Simulation summary

According to rev-vdW-DF2 on r2SCAN+rVV10 geometries, lone Cu atom on a substrate-free pristine 1H-WS2 single layer (remark: the same calculation in r2SCAN+rVV10 missed its lab check) has an E_sheet + E_free atom − E_sheet+atom at the most stable site of 1.11 eV and a transition-state energy relative to the isolated atom, for passage through the sheet of 3.55 eV. According to r2SCAN+rVV10, single Li adatom on a free-standing pristine hexagonal SiO2 bilayer (remark: this method missed its lab check) has an E_sheet + E_free atom − E_sheet+atom at the most stable site of 0.32 eV, a transition-state energy relative to the isolated atom, for passage through the sheet of 0.20 eV, a lowest-energy-site energy with respect to bulk lithium of 1.30 eV and an ETS for penetration vs. bulk Li of 1.82 eV. According to rev-vdW-DF2 on r2SCAN+rVV10 geometries, one Ni atom on free-standing pristine monolayer WSe2 in the 1H phase, under 6% biaxial tension (remark: the same calculation in r2SCAN+rVV10 missed its lab check) has an E_sheet + E_free atom − E_sheet+atom at the most stable site of 3.85 eV and a transition-state energy relative to the isolated atom, for passage through the sheet of -3.08 eV. At the RPBE on r2SCAN+rVV10 geometries level, Rh adatom on a free-standing 1T-SnS2 monolayer containing a single top-layer S vacancy (remark: the same calculation in r2SCAN+rVV10 missed its lab check) shows an E_sheet + E_free atom − E_sheet+atom at the most stable site of 5.16 eV, a transition-state energy relative to the isolated atom, for passage through the sheet of -2.87 eV, an energy at the global minimum site vs. adatom on the pristine sheet of -1.11 eV and a ΔETS for passing through the sheet (ref. adatom on pristine sheet) of 1.18 eV. At the HSE06+rVV10 on r2SCAN+rVV10 geometries level, single W adatom on a free-standing pristine hexagonal SiO2 bilayer (remark: the same calculation in r2SCAN+rVV10 missed its lab check; a lower site may be missing) shows an E_sheet + E_free atom − E_sheet+atom at the most stable site of 0.71 eV. At the r2SCAN+rVV10 level, one V atom on a freestanding ML h-BN membrane with a tetra-vacancy (N site and its three nearest-neighbour sites empty) (remark: this method missed its lab check) shows an E_sheet + E_free atom − E_sheet+atom at the most stable site of 10.08 eV, a lowest-energy-site energy with respect to bulk vanadium of -5.17 eV and an energy at the global minimum site vs. adatom on the pristine sheet of -9.42 eV. At the r2SCAN+rVV10 level, Ti adatom on free-standing h-BN monolayer containing a four-atom nanopore (one N and its three nearest neighbours) with O in place of its 6 rim atoms (remark: this method missed its lab check) shows an E_sheet + E_free atom − E_sheet+atom at the most stable site of 0.99 eV, a transition-state energy relative to the isolated atom, for passage through the sheet of -0.85 eV, a lowest-energy-site energy with respect to bulk titanium of 3.89 eV, an ETS for penetration vs. bulk Ti of 4.03 eV, an energy at the global minimum site vs. adatom on the pristine sheet of -0.15 eV and a ΔETS for passing through the sheet (ref. adatom on pristine sheet) of -0.01 eV. According to HSE06+rVV10 on r2SCAN+rVV10 geometries, one K atom on free-standing pristine hexagonal bilayer SiO2 (remark: the same calculation in r2SCAN+rVV10 missed its lab check) has an E_sheet + E_free atom − E_sheet+atom at the most stable site of 0.45 eV and a transition-state energy relative to the isolated atom, for passage through the sheet of 0.69 eV. According to HSE06+rVV10 on r2SCAN+rVV10 geometries, one Cu atom on free-standing pristine monolayer 1T-ZrS2 (remark: the same calculation in r2SCAN+rVV10 missed its lab check) has an E_sheet + E_free atom − E_sheet+atom at the most stable site of 2.70 eV. According to RPBE on r2SCAN+rVV10 geometries, a single Al adatom on freestanding monolayer graphene with a divacancy edged by 4 alternating N and O dopants (remark: the same calculation in r2SCAN+rVV10 missed its lab check) has an E_sheet + E_free atom − E_sheet+atom at the most stable site of 2.69 eV and an energy at the global minimum site vs. adatom on the pristine sheet of -2.04 eV. According to RPBE on rev-vdW-DF2 geometries, isolated Ga atom on substrate-free 1H-TaS2 single layer with a through-thickness S divacancy, one S atom missing from each face at the same lateral site (remark: the same calculation in r2SCAN+rVV10 missed its lab check) has an E_sheet + E_free atom − E_sheet+atom at the most stable site of 2.31 eV, a transition-state energy relative to the isolated atom, for passage through the sheet of -0.76 eV, an energy at the global minimum site vs. adatom on the pristine sheet of 0.37 eV and a ΔETS for passing through the sheet (ref. adatom on pristine sheet) of 1.91 eV. According to RPBE on r2SCAN+rVV10 geometries, one Ta atom on free-standing monolayer 1H-MoS2 with O in place of one S of the upper face (remark: the same calculation in r2SCAN+rVV10 missed its lab check; a lower state that displaces an atom of the sheet isn't counted) has an E_sheet + E_free atom − E_sheet+atom at the most stable site of 3.94 eV and an energy at the global minimum site vs. adatom on the pristine sheet of -1.63 eV.